First-principles data

According to PET-OMat-S (machine-learned potential), ordered Hf0.5Ti0.5TaNbC3 (#156) (-1.2% uniaxial strain along [0001]) has an energy relative to the unstrained structure of 2.000 meV/atom and an applied uniaxial stress (σ > 0 for tension) of -4.663 GPa. According to PBE, As3MoTa (#12) (-1% uniaxial strain along [100]) has a volume of 18.3 A^3/atom. At the CHGNet 0.3.0 (machine-learned potential) level, rock-salt lead(II) telluride (-1.2% uniaxial strain along [001]) shows an energy relative to the unstrained structure of 0.187 meV/atom and an applied uniaxial stress (σ > 0 for tension) of -0.134 GPa. According to GLLB-SC, spinel tin(IV) nitride (at 6 GPa) (remark: doubtful) has a hole effective mass mh* harmonically averaged over directions of 1.326 mₑ. According to PBE+D3(BJ), MoReS2Se2 (P-6m2) (-0.8% biaxial strain in the (0001) plane) has an average DOS within approximately ±0.2 eV of the Fermi level of 0.345 states/eV per atom, an energy relative to the unstrained structure of 1.308 meV/atom and an average in-plane stress (tensile positive) of -1.611 GPa. At the PW91 level, a freestanding sheet of Mo3Se4 shows an E_vac − EF of 4.78 eV. At the HSE06@PBE level, a freestanding sheet of ordered Sn0.5Ge0.5Se0.5Te0.5 (-0.8% uniaxial strain along a shortest lattice vector) (remark: doubtful) shows a CBM depth below vacuum of 3.21 eV. At the LDA level, Ag3Co2Cu11 (#156) shows an a of 2.580 Å, a c of 33.17 Å, a theoretical density of 9.903 g/cc, a mean NN distance of 2.497 Å, a shortest Cu–neighbor distance in the first coordination shell of 2.454 Å and a longest Cu–neighbour distance in the first coordination sphere of 2.700 Å. According to PBEsol, L12 Ni3Pt has a volume of 11.7 A^3/atom. At the MACE-MPA-0 (machine-learned potential) level, AuCuO4 (#38) (remark: doubtful: it relaxed to a cell whose proportions differ from the given one's by over 8%) shows a volume of 12.3 A^3/atom. At the MACE-MPA-0 (machine-learned potential) level, AgAlTe2 (R3m) shows a softest optical mode frequency at q = 0 (negative if unstable) of 29.05 1/cm. According to r²SCAN+rVV10, ordered In0.5Ga0.5Se0.75Te0.25 (#156) has a me* of 0.09 mₑ.